DFT results

| formula | space group | case | method | E_f [eV atom⁻¹] |
|---|---|---|---|---|
| BiInSe3 | R3m | sheet, 1 layer | MACE-MPA-0+D3(BJ) (machine-learned potential) | -0.43 |